Calculated properties

Within LDA, Ba₂Sr₂MoRuO₈ in Amm2 is found to have an energy of mixing from BaSrRuO4 and BaSrMoO4 in the I4mm structure of -65.75 meV/atom.